Simulation summary

intermetallic PtAg$_{3}$ in P6$_{3}$/mmc, #194 was studied in PBEsol, where its volume equals 16.1 Å³/atom.